Calculated properties

Compound, Case, Method, Remark, Result
Si–C bond cleavage in the SiC or SiCO cluster model Si(OH)3-CH2CH2SiH3 by OH⁻ in aqueous solution, "3 further explicit waters, etchant at 1 mol/L, associative path", PBE0-D3(BJ)/SMD//B3LYP-D4, this method missed its lab check; the change with temperature is unreliable, decadic logarithm of the Eyring–Polanyi rate per bond in s⁻¹ at 80 °C with etchant at 1 mol dm⁻³ -9.1
aqueous-phase hydrolytic cleavage of the Si–Br bond of SiH3-Br with H3O⁺ as the acid, "3 further explicit waters, etchant at 1 mol/L, associative path", PBE0-D3(BJ)/SMD//B3LYP-D4, "this method missed its lab check; the change with temperature is unreliable; rough, as its top isn't a saddle; probably too high, as the hydronium must stay beside the bond", decadic logarithm of the Eyring–Polanyi rate per bond in s⁻¹ at 80 °C with etchant at 1 mol dm⁻³ 3.8; decadic logarithm of the Eyring–Polanyi rate per bond in s⁻¹ at 160 °C with etchant at 1 mol dm⁻³ 3.9